Nb2Se (100)/cubic ZnS (110) by r2SCAN+rVV10 -> shortest distance across 2.45 Å, interface dipole -0.758 eV
Hf2 Ru1 Zn1 (space group Fm-3m), partner: sapphire(0001) by DFT-r2SCAN -> work of adhesion to sapphire(0001) by r2SCAN 3.28 J/m²
CaS (100)/MnO (100) stack by r2SCAN+rVV10 with HSE06 band edges -> valence offset (film less substrate) -0.336 eV, conduction offset (film less substrate) 0.0502 eV
V5Si3 (100)/SnO2 (100) by r2SCAN+rVV10 -> shortest distance across 1.79 Å, interface dipole -2.33 eV
Be1 Ga2 P4 Sn1 (space group P-42m) by DFT-r2SCAN -> formation energy -0.40 eV/atom
F-43m GaP(110) on Pnma Sb2S3(100) by r2SCAN+rVV10 with HSE06 band edges -> valence offset (film less substrate) 0.720 eV, conduction offset (film less substrate) 1.15 eV
TmTl (100)/BaZrO3 (100) contact by r2SCAN+rVV10 with HSE06 band edges (remark: this method failed a lab check: a barrier's change between two metals on one substrate; 4f levels left out) -> electron barrier 0.350 eV, hole barrier 4.33 eV
AgI (111)A/TeO2 (100), fit 3 by r2SCAN+rVV10 -> work of separation 0.412 J/m², shortest distance across 2.31 Å, interface dipole 1.10 eV